- trigonal Bi5SbTe9 (space group P3m1), Sn(Bi) center (site 4 of 5), 1 of 15 replaced: r2SCAN+D3(BJ)-ATM substitution energy 0.32 eV
- monoclinic Pd5Pt (space group C2/m), (010) surface, 12.4 Å thin film: optB86b-vdW (remark: doubtful: it includes the strain energy of another functional's geometry) surface energy 2.04 J/m2
- rhombohedral ZnCa3O (space group R-3m): r2SCAN+rVV10 density of states within about 0.4 eV of the Fermi level 0.549 states/eV per atom
- monoclinic Ga2Al3InTe3Se3 (space group Cm): r2SCAN+D3(BJ) volume 29.1 Å³/atom
- monoclinic Pb3SSe2 (space group P2_1/m), V(Pb)⁰ center (next to 3 S and 3 Se), 24-site supercell, all Δμ = 0 relative to the elemental phases: DFT (PBEsol) formation energy 2.26 eV
- Y3ZnN (space group Pnma), Ga substituting for Zn, 1 in 8: HISS (remark: doubtful: the average over energy may be far from the value at the Fermi level itself, and can even change the other way) density of states within about 0.4 eV of the Fermi level 0.205 states/eV per atom
- monoclinic ordered ZnSe0.5Te0.5 (space group Cm): MACE-MPA-0+D3(BJ) (machine-learned potential) volume 25.5 Å³/atom
- Pd4PtNiGe3 (space group P1), neutral Ge vacancy (site 1 of 3), 27-atom cell: r2SCAN meta-GGA mean outward shift of the defect site's first shell of neighbours -0.014 Å, largest shift of a host atom 0.307 Å